Computed values

Si, Y$_\text{i}$, charge 0, spin 3/2, about Td symmetry, nucleus: Si with 4 Si at 2.30 to 2.50 Å and 1 Y at 2.57 Å, 2.57 Å from the atom with the most spin, mean of 4 alike by DD-PBE0 on HSE06 geometries (remark: the ground state is unsure; probably depends on the cell's size) → net spin on the atom (in its Voronoi cell) 0.063 electrons
HfO$_2$ (#29), C$_\text{O}$, charge +3, spin 1/2, on the O site with 4 Hf at a mean 2.18 Å, about C1 symmetry, nucleus: Hf with 7 O at 2.02 to 2.28 Å, 3.21 Å from the atom with the most spin by PBEsol on HSE06 geometries (remark: the electron may be partly the host's own) → net spin on the atom (in its Voronoi cell) 0.014 electrons
4H-SiC (#186), C$_\text{i}$-C$_\text{i}$ associate, 4H polytype, charge +1, spin 1/2, about Cs symmetry, nucleus: Si with 5 C at 1.78 to 2.06 Å and 2 Si at 2.64 Å, 1.78 Å from the atom with the most spin by PBEsol on HSE06 geometries → net spin on the atom (in its Voronoi cell) 0.065 electrons
beta-Si$_3$N$_4$, Fe$_\text{Si}$, charge 0, spin 2, about Cs symmetry, nucleus: Si with 4 N at 1.73 to 1.74 Å, 3.02 Å from the atom with the most spin by r2SCAN on HSE06 geometries (remark: the ground state is unsure) → net spin on the atom (in its Voronoi cell) 0.009 electrons
α-quartz SiO$_2$ (#154), Al$_\text{Si}$-H$_\text{i}$ associate, charge +1, spin 1/2, about C1 symmetry, nucleus: Si with 4 O at 1.59 to 1.67 Å, 1.67 Å from the atom with the most spin by PBEsol on HSE06 geometries (remark: HSE06, which gave the structure, may spread the hole too far) → net spin on the atom (in its Voronoi cell) -0.007 electrons